The V_Zn-Ag_Zn associate in wurtzite ZnO (P63mc) (charge +1, spin 1, about C1 symmetry, nucleus: Ag with 4 O at 1.89 to 2.25 Å, part of the defect, 4.67 Å from the atom with the most spin) was studied in r2SCAN on HSE06 geometries (remark: transition-metal guests' couplings missed their lab check; the ground state is unsure), where its isotropic ¹⁰⁷Ag hyperfine coupling a equals 1.61 MHz and its axial ¹⁰⁷Ag hyperfine coupling b (A∥ = a + 2b) equals 0.56 MHz.